[r2SCAN+D3(BJ)] In6Se5S in P3m1, P_S, 1/4 substitution: substitution energy = 2.0 eV
[GGA-PBEsol] Ge7SSe3Te3 in Cm, Sb_Ge (site 2 of 7), 1/28 substitution: substitution energy = 0.8 eV
[GGA-PBEsol] YPtSn in P31m, Ta_Y, 1/9 substitution: substitution energy = 2.6 eV
[r²SCAN] CaMgScIn in F-43m, Li_Mg, 1/8 substitution: substitution energy = 0.0 eV
[TPSS] BiSeI in Pnma, Br substituting for I, 1 in 8 (remark: doubtful: it includes the strain energy of another functional's geometry): substitution energy = -0.3 eV
[HSE] zircon-type LuVO4 in I41/amd, Ir substituting for V, 1 in 6 (remark: doubtful: it includes the strain energy of another functional's geometry): substitution energy = 9.2 eV
[GGA-PBEsol] UReB3 in P63/mmc, La substituting for U, 1 in 6: substitution energy = 1.5 eV
[r²SCAN] Ca3GeS4 in Pmm2, P_S (next to 2 Ca and 4 Ge), 1/16 substitution: substitution energy = 1.8 eV
[GGA-PBEsol] CaBi2HfO6 in R3, Hg substituting for Bi (site 2 of 2), 1 in 6: substitution energy = 3.0 eV
[r²SCAN] Nb3Mo3CoAl in R3, Pd_Co, 1/4 substitution: substitution energy = -0.4 eV
[LDA] Sc2CuSe in P2_1/m, N_Se, 1/8 substitution (remark: doubtful: it includes the strain energy of another functional's geometry): substitution energy = -0.5 eV
[GGA-PBEsol] wolframite-type gallium orthotantalate, Pt_Ga, 1/4 substitution: substitution energy = 5.0 eV
[WC] K5HBr4 in I4/mmm, Cs_K (next to 6 Br), 1/15 substitution (remark: doubtful: it includes the strain energy of another functional's geometry): substitution energy = 0.1 eV
[MS0] Ta5Si3 in Fmmm, Sb substituting for Ta (4-fold site), 1 in 20 (remark: doubtful: it includes the strain energy of another functional's geometry): substitution energy = 4.7 eV
[AM05] TaV2 Laves phase in Fd-3m, Ti_V, 1/16 substitution (remark: doubtful: it includes the strain energy of another functional's geometry): substitution energy = 0.6 eV
[SevenNet-l3i5 (machine-learned potential)] cubic stannous telluride, Na_Sn, 1/16 substitution: substitution energy = -1.1 eV
[HSE] Ti3AgS6 in P-31c, Se_S, 1/24 substitution: substitution energy = 0.3 eV
[PET-OMat-S (machine-learned potential)] La2Pd4AgSi3 in P-4m2, Au substituting for Pd (site 2 of 3), 1 in 16: substitution energy = 0.6 eV
[MS1] Cs2KIrO6 in Fm-3m, Cl_O, 1/24 substitution (remark: doubtful: it includes the strain energy of another functional's geometry): substitution energy = -0.7 eV
[GGA-PBEsol] Mg2TaPt3 in P4/mmm, Cd_Mg, 1/8 substitution: substitution energy = 0.9 eV
[r²SCAN] HfVCo4 in F-43m, Zr_Hf, 1/4 substitution (remark: doubtful): substitution energy = 0.2 eV
[rVV10] TiSnS2Se2 in P-3m1, Nb_Ti, 1/4 substitution: substitution energy = 0.9 eV
[r2SCAN+rVV10] ilmenite-type zinc metagermanate, Au_Ge, 1/8 substitution: substitution energy = 6.8 eV
[TM] Pb4SSe3 in Imm2, Ga substituting for Pb (site 2 of 3), 1 in 16 (remark: doubtful: it includes the strain energy of another functional's geometry): substitution energy = 1.0 eV
[GGA-PBEsol] CdGe2O5 in P-1, Bi_Cd, 1/4 substitution: substitution energy = 1.2 eV
[HSE] Co2FeAl in Fm-3m, Cu_Co, 1/16 substitution (remark: doubtful: it includes the strain energy of another functional's geometry): substitution energy = -0.3 eV
[HSE] BaCu2P2 in Cmme, Te_P (4-fold site), 1/12 substitution (remark: doubtful: this method may have relaxed the cell to another structure than the given one): substitution energy = -0.2 eV
[GGA-PBEsol] V2SiO5 in I41/amd, Zr substituting for V, 1 in 8: substitution energy = -2.3 eV
[SevenNet-0 (machine-learned potential)] TiCu3Al2 in P6_3/mmc, In_Al, 1/12 substitution: substitution energy = 0.7 eV
[rMS-RPBEl] PtPd3Al3Si in R3, Ni_Pt, 1/4 substitution (remark: doubtful: it includes the strain energy of another functional's geometry): substitution energy = 0.9 eV
[r²SCAN] Rb2VCl4Br2 in I4/mmm, Ba_Rb, 1/8 substitution (remark: doubtful: the cells may be in different spin or electronic states, so their differences needn't come from the stated change): substitution energy = -3.8 eV
[PET-OMAD-S (machine-learned potential)] Sc5Co2As in Fmmm, P substituting for As, 1 in 4: substitution energy = -0.1 eV